Calculated properties

| Crystal | Case | Functional | Remark | log10 of the backward rate constant (s⁻¹) at 250 °C |
|---|---|---|---|---|
| amorphous HfO2 with 6.7 OH/nm² | reaction HfCl4 → HfCl3* + Cl* at a full inhibitor layer of benzotriazole (bound by benzotriazole + OH* → C6H4N3* + H2O; 4.2 per nm²), less one molecule per cell,, surface cell area 1.19 nm², p = 10 Pa | transition-state theory on ωB97M-V//r2SCAN+rVV10 | not checked against measurements; from a constrained structure, not a true saddle; one patch of a glass that a learned potential made; other bonds change too; the top may be a constrained point on the way into the layer; with estimated vibrations | 1.8 |